Calculated properties

Formula  System  Functional  Remark  Isotropic hyperfine interaction constant of the ¹⁷O nucleus [MHz]  Smallest-magnitude ¹⁷O A-tensor principal component [MHz]  ¹⁷O HFC tensor principal value of intermediate magnitude [MHz]  ¹⁷O hyperfine principal value (largest in magnitude) [MHz]
a-InGaZnO$_4$ obtained at a quenching rate of 270 K ps⁻¹  O atom (neighbours Ga at 1.84 Å (which has 4 O), In at 2.09 Å (4 O), In at 2.17 Å (5 O); 3.3 Å from the defect) at an O vacancy holding one H (charge 0; as H on metal; the missing O was bonded to 2 In, 1 Ga and 1 Zn; nearest metals In at 2.1 Å, Zn at 2.2 Å, In at 2.3 Å, Ga at 3.2 Å and Ga at 3.4 Å)  LAK on r²SCAN geometries  not checked against measurements; a learned potential made the glass; it may ionize in a larger cell; this form is never the stable one in HSE06  -109  -96.0  -96.0  -136
amorphous In-Ga-Zn-O (In:Ga:Zn = 1:3:6)  O atom (neighbours Ga at 1.95 Å (which has 4 O), Zn at 2.02 Å (5 O), Zn at 2.11 Å (4 O), Zn at 2.24 Å (4 O); 1.94 Å from the defect) at an O vacancy holding one H (charge 0; as H on metal; the missing O was bonded to 1 Ga and 3 Zn; nearest metals Zn at 1.5 Å, Ga at 2.0 Å, Zn at 2.5 Å, Ga at 3.1 Å and Zn at 3.1 Å)  LAK on r²SCAN geometries  not checked against measurements; a learned potential made the glass; this form is never the stable one in HSE06  -78.0  -55.0  -56.0  -123
non-crystalline In-Ga oxide of metal composition In:Ga = 1:2  O atom (neighbours Ga at 1.83 Å (which has 4 O), Ga at 1.84 Å (4 O), In at 2.46 Å (6 O); 2.91 Å from the defect) at an O vacancy (charge +1; the missing O was bonded to 3 Ga; nearest metals Ga at 1.6 Å, Ga at 1.8 Å, Ga at 2.1 Å, In at 3.1 Å and Ga at 3.6 Å)  r2SCAN meta-GGA  not checked against measurements; a learned potential made the glass; it may ionize in a larger cell; this form is never the stable one in HSE06  -59.5  -49.1  -49.3  -80.1
amorphous In-Ga-Zn-O (In:Ga:Zn = 1:1:4)  O atom (neighbours Zn at 1.91 Å (which has 4 O), Zn at 1.93 Å (3 O), Zn at 2.16 Å (4 O), In at 2.22 Å (6 O); 2.67 Å from the defect) at an O vacancy with one H 2.3 Å away (charge 0; as H on metal; the missing O was bonded to 1 In and 3 Zn; the metals nearest to the vacant site are Zn at 1.7 Å, Zn at 1.8 Å, Zn at 1.8 Å, In at 2.3 Å and Ga at 3.6 Å)  LAK on r²SCAN geometries  not checked against measurements; a learned potential made the glass; it may ionize in a larger cell; this form is never the stable one in HSE06  -15.6  -7.4  -7.7  -31.6